Calculated properties

Compound; Space group; System; Functional; Remark; Magnetic moment [μB per atom]
FeCoAl2 intermetallic; I41/amd, no. 141; -; r2SCAN+rVV10; doubtful; 0.21
Na2LiFeH6; P-3m1; spins up-up-down; LDA; -; 0.03